Simulation summary

amorphous In-Zn oxide (In:Zn = 1:3), Zn atom (bonded to 4 O; 3.65 Å from the defect) at interstitial H (charge +1; as a hydroxyl; nearest metals Zn at 2.3 Å, In at 2.5 Å, In at 2.5 Å, In at 2.7 Å and In at 2.8 Å) | LAK on r2SCAN geometries (remark: such values missed their lab check; a learned potential made the glass) | ⁶⁷Zn C_Q: -6.2 MHz
a-InGaZnO4 model prepared by cooling at 3 K/ps, Zn atom (bonded to 5 O at 1.91 to 2.43 Å), defect-free, quenched sample 6 | LAK on r2SCAN geometries (remark: such values missed their lab check; a learned potential made the glass) | ⁶⁷Zn C_Q: -33.4 MHz
amorphous Ga-Zn mixed oxide with a molar Ga-to-Zn ratio of 1:2, Zn atom (bonded to 4 O; 2.74 Å from the defect) at interstitial H (charge -1; as H on metal; nearest metals Zn at 1.7 Å, Zn at 1.7 Å, Zn at 2.6 Å, Ga at 2.7 Å and Zn at 2.7 Å) | LAK on r2SCAN geometries (remark: such values missed their lab check; a learned potential made the glass; usually not the lowest form at this charge) | ⁶⁷Zn C_Q: 19.5 MHz
amorphous Ga-Zn oxide (Ga:Zn = 1:5), Zn atom (bonded to 4 O; 3.33 Å from the defect) at an O vacancy (charge +2; the missing O was bonded to 2 Ga and 1 Zn; nearest metals Ga at 1.9 Å, Zn at 2.2 Å, Zn at 3.3 Å, Zn at 3.5 Å and Zn at 3.5 Å) | r²SCAN (remark: such values missed their lab check; a learned potential made the glass; includes a lasting rearrangement of the glass) | ⁶⁷Zn C_Q: 11.3 MHz | EFG asymmetry parameter η: 0.46